Computed values

Task: estimate the vdW-DF2 result for a (1 0 1)-oriented Nb4GaGe surface (P4/mcc) (10.0 Å slab).
Answer: vacuum work function 4.26 eV